According to r2SCAN meta-GGA, a Zr₈O₂N₃(0001) slab in #166 has a γ_surf of 1.9 J/m². At the r2SCAN meta-GGA level, a CdAlSbS(110) slab in #33 shows a γ_surf of 0.5 J/m². According to DFT (PBEsol), a Ti₆ZnSb(30-31) slab in #187 has a γ_surf of 1.9 J/m². At the r2SCAN meta-GGA level, a Zr₆NiSn₂(11-21) slab in #189 (non-spin-polarized) shows a γ_surf of 1.7 J/m². At the r2SCAN meta-GGA level, a La₁₆IrSi₁₁(112) slab in #81 shows a γ_surf of 1.0 J/m². At the r2SCAN meta-GGA level, a (010)-oriented surface of ferberite (FeWO₄) shows a γ_surf of 0.6 J/m². At the r2SCAN meta-GGA level, the (100) surface of Nb2Ni7 in C2/m (no spin) shows a γ_surf of 2.6 J/m². At the r2SCAN meta-GGA level, the (100) surface of Ga4SnSb2Se in I-4 shows a γ_surf of 0.6 J/m². According to r2SCAN meta-GGA, a MgCdSn₂P₄(105) slab in #82 (remark: may be polar) has a γ_surf of 0.9 J/m². At the r2SCAN+rVV10 level, a Cd₄Te₂SeS(110) slab in #121 shows a γ_surf of 0.4 J/m². According to r2SCAN+rVV10, a Cd₂Zn₂TeSe₃(210) slab in #5 has a γ_surf of 0.5 J/m². According to r2SCAN+rVV10, the (12-1) surface of Au(NO2)(NO3)4 in P21/c has a γ_surf of 0.2 J/m². At the r2SCAN meta-GGA level, the (113) surface of ScCoGa5 in P4/mmm (no spin) shows a γ_surf of 1.3 J/m². At the r2SCAN meta-GGA level, a CaZn₇O₈(10-10) slab in #156 shows a γ_surf of 0.9 J/m². According to r2SCAN meta-GGA, a Zr₂Si(21-30) slab in #189 has a γ_surf of 2.1 J/m². At the r2SCAN+rVV10 level, a BaAu₂Bi₂(103) slab in #11 (remark: perhaps lowered by a distortion) shows a γ_surf of 0.7 J/m². At the RPBE level, a Pd₁₆B₃(001) slab in #15 shows a γ_surf of 1.2 J/m². At the r2SCAN meta-GGA level, a Sc₅HfN₆(10-1) slab in #12 shows a γ_surf of 1.5 J/m². At the r2SCAN meta-GGA level, a CoIr₄(312) slab in #87 shows a γ_surf of 2.9 J/m². According to r2SCAN meta-GGA, a Cu₇Si(30-31) slab in #187 has a γ_surf of 1.6 J/m². According to r2SCAN meta-GGA, a Hf₅TaGe₄(210) slab in #83 has a γ_surf of 2.1 J/m². According to r2SCAN meta-GGA, the (20-21) surface of LuPt2B in P6222 has a γ_surf of 1.9 J/m². At the r2SCAN meta-GGA level, the (110) surface of Ag2BeSnS4 in I-42m (remark: may be polar) shows a γ_surf of 0.5 J/m². At the r2SCAN meta-GGA level, a chalcopyrite In₀.₅Al₀.₅As(211) slab shows a γ_surf of 0.9 J/m².